Within PBEsol, ReRb3O4 (Imm2, orthorhombic) (remark: doubtful) is found to have a refractive index at 193 nm of 1.482 and an extinction coefficient at 193 nm of 0.574.
Within r2SCAN, SnAu3 (I4/mmm, tetragonal) (remark: doubtful: two programs disagree under PBEsol) is found to have a refractive index at 193 nm of 1.245.
Pt3PdGe8 (Pm-3m, cubic) was studied in LAK, where its refractive index at 193 nm equals 2.158 and its extinction coefficient at 193 nm equals 2.608.
AlAu6 (R-3, rhombohedral) (at 20 gigapascals) was studied in r2SCAN (remark: doubtful: two programs disagree under PBEsol), where its refractive index at 193 nm equals 1.706.
Within r2SCAN, HfCdF6 (P4/mmm, tetragonal) ((001) biaxial strain, ε_∥ = -2.25%, ε_⊥ = 0) is found to have a refractive index at 193 nm of 1.659 and an extinction coefficient at 193 nm of 0.147.
Within r²SCAN+D3(BJ), AuF3 (C2/m) (on the lattice of CuF3) (remark: doubtful: a missing or small moment may come from starting with too little spin, or none) is found to have a refractive index at 193 nm of 1.034 and an extinction coefficient at 193 nm of 0.805.
PtTa (Pm-3m, cubic) was studied in r2SCAN (remark: doubtful: two programs disagree under PBEsol), where its refractive index at 193 nm equals 2.287 and its extinction coefficient at 193 nm equals 2.809.
Within MS-B86bl, CdPbSeTe (P4/nmm) (at 4 GPa) is found to have a refractive index at 193 nm of 1.269 and an extinction coefficient at 193 nm of 1.806.
Within PBEsol, Ir4Sb4TeS3 (R3, rhombohedral) is found to have a refractive index at 193 nm of 1.708, an extinction coefficient at 193 nm of 2.625 and a long-wavelength refractive index (mean over directions) of 4.234.
Within r2SCAN, La5As4Bi (I4/mmm, tetragonal) (uniaxial strain ε = -3% along [110]) (remark: doubtful) is found to have a refractive index at 193 nm of 1.631.
Within PBEsol, PbZn2Au (P4/mmm, tetragonal) (remark: doubtful: two programs disagree under PBEsol) is found to have a refractive index at 193 nm of 0.696.
Within rev-vdW-DF2, SnC6Si (Amm2) (+1% uniaxial strain along [010]) is found to have a refractive index at 193 nm of 1.212 and an extinction coefficient at 193 nm of 1.074.